PbHg3S2Te2 (space group #38) by GGA-PBEsol -> volume per atom 30.1 Å3/atom
CSi7 (space group #146) by GGA-PBEsol (remark: doubtful: the cells may differ in a second way, such as a distortion that only some of them made, so their differences needn't come from the stated change) -> volume per atom 14.9 Å3/atom
wurtzite MgS (space group P63mc) by r²SCAN -> average lattice thermal conductivity at 300 K 40.30 W/m·K, lattice thermal conductivity perpendicular to the c axis at 300 K 39.92 W/m·K, c-axis phonon thermal conductivity κph at T = 300 K 41.07 W/m·K, directionally averaged lattice thermal conductivity at 300 K without isotope scattering 42.75 W/m·K
ZrSnS4 (space group #10) by rev-vdW-DF2 -> lowest Γ-point phonon frequency excluding acoustic modes (imaginary reported as negative) 26.11 cm^-1